Crystal	Symmetry	System	Theory	Remark	Result
(001)-oriented monoclinic AuCoHf2 surface	P21/m	12.2 Å film	HSE	doubtful: it includes the strain energy of another functional's geometry	surface energy 1.69 J/m2
CaH2PbO2Br2	Cm	(010) surface, 7.8 Å film	r²SCAN+rVV10	-	ionization potential 6.17 eV
rhombohedral Ga2Zn3Se6	R3	-	HSE	-	theoretical widest gap near the Fermi level 2.229 eV; theoretical gap between filled and empty levels 2.229 eV
NiY2Ge	-	(010)-oriented film, about 8 Å thick (on the ordered crystal's own axes), with Fe for the outermost Ni	r²SCAN	-	work function 3.42 eV
tetragonal ZnSrSbF	P4/nmm	neutral Zn on the Sb site, 32-atom cell, from the pure elements	LDA	doubtful: it includes the strain energy of another functional's geometry	formation energy 2.15 eV
Cu3Sn	P63/mmc	Ir substituting for Cu, 1 in 18	TM	doubtful: it includes the strain energy of another functional's geometry	substitution energy 0.07 eV
tetragonal ordered Ta0.5Nb0.5W	P4/mmm	-	LDA	-	density of states within about 0.2 eV of the Fermi level 0.687 states/eV per atom; mean Fermi velocity 6.643 10⁵ m/s
rhombohedral CoRu	R-3m	-	r²SCAN	-	lattice constant a 2.629 Å; lattice constant c 50.51 Å
(001)-oriented orthorhombic Zn5Rh6B surface	Immm	6.1 Å film	HSE	doubtful: it includes the strain energy of another functional's geometry	surface energy 1.67 J/m2
cubic BiAu4Ba	F-43m	-	MS1	doubtful: it includes the strain energy of another functional's geometry	formation energy -0.40 eV/atom
(110)-oriented cubic InCuAuY surface	F-43m	7.1 Å film	rMS-RPBEl	-	density of states within about 0.2 eV of the Fermi level 0.551 states/eV per atom
Ca2Pd2Cu	C2/m	Pt substituting for Pd, 1 in 12	r²SCAN	-	lattice constant a 7.050 Å; lattice constant b 8.557 Å; lattice constant c 4.272 Å; mean distance from the doped site to its 10 nearest neighbours 2.877 Å; change in volume per atom -0.091 %
(11-20)-oriented rhombohedral ZrNaS2 surface	R-3m	7.2 Å film	r²SCAN+SOC	-	surface energy 0.83 J/m2
orthorhombic AlGa2Sb3	Pmm2	Ga-site Sn (site 2 of 3), 1 in 8	N12	doubtful	substitution energy 0.72 eV
TiSiSb	-	(100)-oriented film, about 9 Å thick (on the ordered crystal's own axes), with V for the outermost Ti	HSE	-	magnetic moment 0.28 μB/atom
Hf4O	Fdd2	(110) surface, 14.9 Å film	r²SCAN+rVV10	doubtful: it includes the strain energy of another functional's geometry	surface energy 2.54 J/m2